We ran LAK on r2SCAN geometries on an H atom (neighbours Zn at 1.73 Å (which has 3 O), In at 1.94 Å (5 O); nearest O at 2.70 and 2.75 Å) at an O vacancy holding one H (charge 0; as H on metal; the missing O was bonded to 1 In and 2 Zn; nearest metals Zn at 1.6 Å, In at 2.1 Å, In at 2.5 Å, Ga at 3.0 Å and Zn at 3.0 Å) in amorphous 1:1:4 indium-gallium-zinc oxide (remark: a learned potential made the glass; this form is never the stable one in HSE06) and found that its s-like net spin within the atom's PAW radius is 0.028 electrons.